Computed values

When the reaction O-H* + Mo(cht)(CO)3 → O-Mo(CO)3(cht·H)* (Mo(cht)(CO)3 = tricarbonyl(cycloheptatriene)molybdenum) on methylated amorphous SiO2 as a model for SiOCH, with 2.8 Si–CH3 nm⁻² and 1.4 OH nm⁻² (A = 1.45 nm², P = 10 Pa) is calculated with transition-state theory on HSE06-D3(BJ)//r2SCAN+rVV10 (remark: r2SCAN+rVV10 missed its lab check on sticking probabilities; a lower path may exist; a structure isn't fully relaxed; one patch of a glass that a learned potential made; the slab may have a lower form), the Arrhenius parameter E_a for the rate constant from the adsorbed state at 250 °C is 0.89 eV, the log10 of the rate constant from the adsorbed state in s⁻¹ at 250 °C is 3.4, the common logarithm of the rate coefficient for the reverse process (per second) at 250 °C is 6.5 and the base-10 logarithm of the per-site forward rate in s⁻¹ at 250 °C, assuming no reverse reaction is -3.4. We ran transition-state theory on optB88-vdW//r2SCAN+rVV10 on the reaction B2H6 → B2H5* + H* on bare Si(100) slab with buckled Si–Si dimers in p(2×2) periodicity (A = 1.18 nm², P = 10 Pa) (remark: r2SCAN+rVV10 missed its lab check on sticking probabilities; a lower path may exist; other bonds change too) and found that its Arrhenius parameter E_a for the rate constant from the adsorbed state at 250 °C is 0.04 eV, its log10 of the rate constant from the adsorbed state in s⁻¹ at 250 °C is 11.3, its common logarithm of the rate coefficient for the reverse process (per second) at 250 °C is -0.1 and its base-10 logarithm of the per-site forward rate in s⁻¹ at 250 °C, assuming no reverse reaction is 3.9. We ran transition-state theory on ωB97M-V//r2SCAN+rVV10 on the reaction O-H* + SiH3Me → O-SiH2Me* + H2 (SiH3Me = methylsilane) on OH-terminated amorphous HfO2 (6.7 OH nm⁻²) (A = 1.19 nm², P = 10 Pa) (remark: r2SCAN+rVV10 missed its lab check on sticking probabilities; one patch of a glass that a learned potential made; other bonds change too) and found that its Arrhenius parameter E_a for the rate constant from the adsorbed state at 250 °C is 0.84 eV, its log10 of the rate constant from the adsorbed state in s⁻¹ at 250 °C is 3.0, its common logarithm of the rate coefficient for the reverse process (per second) at 250 °C is 1.0 and its log10 of the reaction probability at 250 °C is -7.3. We ran transition-state theory on r2SCAN+rVV10 on the reaction O-H* + Hf(OtBu)4 → O-Hf(OtBu)3* + tBuOH (Hf(OtBu)4 = tetrakis(tert-butoxo)hafnium) on OH-terminated amorphous Ta2O5 (4.7 OH nm⁻²) (A = 1.27 nm², P = 10 Pa) (remark: this method missed its lab check on sticking probabilities; a higher saddle may lie on the way; a lower path may exist; crowded by its periodic images; one patch of a glass that a learned potential made; the slab has a lower form) and found that its Arrhenius parameter E_a for the rate constant from the adsorbed state at 250 °C is 0.08 eV, its log10 of the forward prefactor in s⁻¹ at 250 °C, with the adsorbed state as the initial state is 11.8, its log10 of the rate constant from the adsorbed state in s⁻¹ at 250 °C is 11.1, its common logarithm of the rate coefficient for the reverse process (per second) at 250 °C is 12.8 and its log10 of the reaction probability at 250 °C is 0.0.